Calculated properties

## amorphous InGaZnO₄, O atom (bonded to 1 In, 1 Ga and 2 Zn; 3.07 Å from the defect) at an O vacancy (charge +2; the missing O was bonded to 3 In; nearest metals In at 2.1 Å, In at 2.2 Å, In at 2.2 Å, Zn at 3.0 Å and In at 3.2 Å)
LAK on r²SCAN geometries results
remark: such values missed their lab check; a learned potential made the glass
electric quadrupole coupling constant C_Q of the O-17 nucleus: -1.41 MHz